{"compound": "elementary step CH3CNCH3* → CH3CNCH2* + H* on the Al/Cu-terminated θ-CuAl2(101) surface", "method": "rev-vdW-DF2", "remark": "not checked against measurements", "reaction energy (each species adsorbed separately) [eV]": 0.44}
{"compound": "clean (111) surface of rhodium", "system": "band of the symmetric Rh-C stretch of CH3 bonded to two Rh (one mode per cell) at the reacting site after the step OMe* → O* + CH3* (earlier: OMe is adsorbed alone), cell area 1.0 nm²", "method": "rev-vdW-DF2", "remark": "such values missed their lab check in r2SCAN+rVV10; the product may have lower forms", "harmonic wavenumber [cm-1]": 426}
{"compound": "monoclinic HfO2", "space_group": "P21/c", "system": "Al on Hf's site next to a vacancy of O, on the O site with 4 Hf neighbours at a mean 2.20 Å, net spin 1 μB at charge 0 and 0 μB at charge -1, in a metastable form at charge 0", "method": "DD-r2SCAN", "mass-weighted displacement ΔQ between the charge states (0/-1) [amu^½ Å]": 2.79, "largest displacement of an atom between the charge states (0/-1) [Å]": 0.11}
{"compound": "monoclinic zirconium(IV) oxide", "space_group": "P2_1/c", "system": "nitrogen-for-oxygen substitution complexed with a nitrogen-for-oxygen substitution (N_O–N_O), charge +2, spin 1, on the O site with 3 Zr at a mean 2.09 Å and the O site with 3 Zr at a mean 2.09 Å, about C1 symmetry, nucleus: O with 3 Zr at 2.07 to 2.12 Å, 2.67 Å from the atom with the most spin", "method": "r2SCAN on HSE06 geometries", "remark": "the ground state is unsure; in a test radical the isotropic part was over 25% off the all-electron value", "isotropic ¹⁷O hyperfine coupling a [MHz]": -4.74, "axial ¹⁷O hyperfine coupling b (A∥ = a + 2b) [MHz]": -2.18}
{"compound": "an extra Bi atom in amorphous Ru80P20", "system": "relaxed from the largest voids, mean over sites", "method": "r2SCAN", "remark": "not checked against measurements; a learned potential made the glass", "solution energy (against bulk Bi) [eV]": 2.28}
{"compound": "(Zn, Nb) co-doped BaTiO3 perovskite (1 Zn and 2 Nb on Ti sites per 8 f.u.)", "system": "lowest-energy configuration found, relaxed at zero stress, space group Cm, pseudocubic axes a ≤ b ≤ c, single domain, clamped, 0 K", "method": "PBEsol", "remark": "the same calculation in r2SCAN+rVV10 missed its lab check; the cell is polar, so this may be a frozen ferroelectric's response", "permittivity between fields of ±1 MV/cm (along a)": 104, "polarization induced by 1 MV/cm (along a, in the stiffer sense) [μC/cm²]": 6.75, "energy density stored at 1 MV/cm (along a, in the stiffer sense) [J/cm³]": 2.96, "polarization induced by 1 MV/cm (along a, in the softer sense) [μC/cm²]": 11.47, "energy density stored at 1 MV/cm (along a, in the softer sense) [J/cm³]": 5.20}
{"compound": "(111) face of bare copper", "system": "ordered monolayer of the carboxylic acid C8H8O2 (R-COOH → RCOO* + ½ H2, R = benzyl), areal density 5.21 nm⁻², 2-molecule supercell", "method": "BEEF-vdW on rev-vdW-DF2 geometries", "remark": "this kind of calculation missed its lab check; such changes were mostly too negative", "change in work function on coating [eV]": -0.64}
{"compound": "polar Pca2₁ phase of Hf0.5Zr0.5O2 with 3.12 cat.% Ge and 3.12 cat.% Ti", "system": "σ = 0, one Hf15Zr15GeTiO64 SQS supercell, coherent polarization reversal with polar/spacer layer exchange", "method": "HSE06 on r2SCAN+rVV10 geometries", "remark": "not checked against measurements; may be too low, as this method's own top may lie elsewhere; another path to the same state is lower", "switching barrier [meV per formula unit]": 18.6}
{"compound": "initially clean asymmetric-dimer Ge(100)-p(2×2) with HBr added to a coverage of 3.1 × 10¹⁴ cm⁻²", "system": "recoil ejection of Br from the surface, T = 0 K, cell area A = 1.28 nm², outward recoil ⊥ surface, outermost Br bound to 1 surface Ge", "method": "r2SCAN molecular dynamics", "remark": "not checked against measurements", "outward kinetic energy left to the Br once it has escaped (estimated after a recoil of 3.901 eV) [eV]": 0.11, "outward kinetic energy left to the Br once it has escaped (estimated after a recoil of 4.889 eV) [eV]": 1.27}
{"compound": "the gas-phase reaction HfCpCl3 + Si(OSiH3)3 → HfCpCl2 + SiCl(OSiH3)3", "system": "second reactant: a molecular model of an E′ centre, which is a threefold Si with an unpaired electron; surface modeled: silica", "method": "ωB97M-V//ωB97X-D3(BJ)", "remark": "not checked against measurements; strong spin-orbit coupling is left out", "Gibbs energy of reaction at 100 °C and 1 bar [kJ/mol]": -17.6, "Gibbs energy of reaction at 200 °C and 1 bar [kJ/mol]": -16.2, "Gibbs energy of reaction at 300 °C and 1 bar [kJ/mol]": -14.8, "Gibbs energy of reaction at 400 °C and 1 bar [kJ/mol]": -13.4}
{"compound": "F on N's site with added H near the interface of Al2O3 on GaN(0001)", "system": "Al2O3/GaN interface 1, gallium-polar (0001) orientation of the GaN, 0.4 Å into the GaN", "method": "HISS", "remark": "one site in one model; shallow levels aren't counted; includes a wider rearrangement of the stack", "stable charge with the Fermi level at the VBM of GaN [e]": 3, "stable charge with the Fermi level at the CBM of GaN [e]": -1}
{"compound": "B at a subsurface interstitial site of Ir(100)", "system": "B areal density 1.7 nm⁻², energetically preferred site in the top 2.15 Å of the solid", "method": "rev-vdW-DF2", "remark": "this method missed its lab check on pure metals; the real surface reconstructs, unlike this one; a host atom moved far off its site", "absorption energy (B taken from gaseous BH3 minus 3/2 H2, negative if exothermic) [eV]": -0.47, "energy relative to B on the surface [eV]": 2.00}
{"compound": "a-InZnO (In:Zn = 1:2)", "system": "In atom (with a share of the trapped electrons; neighbours O at 2.06, 2.09 and 2.31 Å; nearest metal Zn at 2.56 Å; 3.11 Å from the defect) at interstitial H (charge -1; as a hydroxyl; nearest metals Zn at 2.5 Å, Zn at 2.7 Å, In at 2.8 Å, Zn at 2.8 Å and In at 3.1 Å)", "method": "r2SCAN", "remark": "not checked against measurements; a learned potential made the glass; it may ionize in a larger cell; metals trap two of the electrons, and in HSE06 such forms are almost never as stable as charge +1; includes a lasting rearrangement of the glass; without the cell's charged background, about 0.2 eV higher per unit of positive charge; with the core hole its sign may differ", "initial-state In 1s binding-energy shift (relative to its element's mean in the defect-free film) [eV]": -0.15, "initial-state In 1s binding-energy shift (relative to the same atom without the defect) [eV]": -0.30}
{"compound": "β-ZrF4(100) slab with one ZrF4 unit added", "system": "ligand transfer F* + HBr → Br* + HF, which hands Br to the added Zr atom (originally bonded to 6 F), 1.54 nm² surface cell", "method": "ωB97M-V//r2SCAN+rVV10", "remark": "r2SCAN+rVV10 missed its lab check on barriers", "activation barrier (from the adsorbed state) [eV]": 0.43, "transition-state energy (relative to the separated reactants) [eV]": 0.02, "reverse barrier (from the adsorbed products) [eV]": 0.27}
{"compound": "alpha-Al2O3", "space_group": "R-3c", "system": "Ga on Al's site next to interstitial O, charge -1, spin 1/2, about C1 symmetry", "method": "r2SCAN on HSE06 geometries", "remark": "this charge is never the stable one", "net spin on all the Al atoms [electrons]": -0.02, "net spin on all the Ga atoms [electrons]": 0.00, "net spin on all the O atoms [electrons]": 1.01}
{"compound": "wurtzite aluminium nitride", "system": "carbon-for-nitrogen substitution complexed with an yttrium-for-aluminum substitution (C_N–Y_Al), lowest-energy configuration for each charge state", "method": "HSE06", "remark": "the pair may not be bound; not checked against measurements", "relaxation volume (charge -1, Fermi level at the valence band top) [Å³]": 16.2, "relaxation volume (charge -1, Fermi level at the conduction band bottom) [Å³]": 9.2, "slope of the formation energy with tensile biaxial strain in the (001) plane (charge -1, Fermi level at the valence band top) [meV/%]": -557, "slope of the formation energy with tensile strain under uniaxial stress along [100] (charge -1, Fermi level at the valence band top) [meV/%]": -198}